Calculated properties

SrW6O18 (space group P6/mmm)
functional: DFT-LDA
remark: doubtful: it includes the strain energy of another functional's geometry
ΔEf: -2.61 eV/atom

W4S5Se3 (space group Pm), Pm chemical order, 45% hetero-pairs
functional: SCAN
remark: doubtful: it includes the strain energy of another functional's geometry
ΔEf: -0.72 eV/atom

SrNi3Pb4O12 (space group R3)
functional: PBE+U
ΔEf: -1.42 eV/atom

Al5P3Sb2 (space group R3m)
functional: DFT (PBEsol)
ΔEf: -0.32 eV/atom

BAl2PAs2 (space group Imm2)
functional: PET-OMAD-S (machine-learned potential)
ΔEf: -0.21 eV/atom

CdZnTi2O6 (space group R3)
functional: DFT (PBEsol)
ΔEf: -2.38 eV/atom

Ta3Nb2C5 (space group R-3m)
functional: PET-OMat-S (machine-learned potential)
ΔEf: -0.59 eV/atom

tetragonal LiYO2
functional: MACE-MPA-0+D3(BJ) (machine-learned potential)
ΔEf: -3.12 eV/atom